When a surface Hf atom (bonded to 5 O, and to N of the adsorbate; 0.8 Å below the adsorbate-free surface's top heavy atom) beside reacted SiH(NMe2)3 (split into C4H13N2Si (on Hf and O) and C2H6N (on Hf)) on clean monoclinic HfO2(001) surface (θ = 0.95 nm⁻²) is calculated with PBEsol ΔSCF on r2SCAN+rVV10 geometries (remark: its lab check passed, but had no case like this; the surface is metastable, as it has a lower form; other products may be lower; less sure for a transition metal in a compound), the binding energy offset of the hafnium 4f7/2 photoemission peak from the substrate's own peak is -0.18 eV.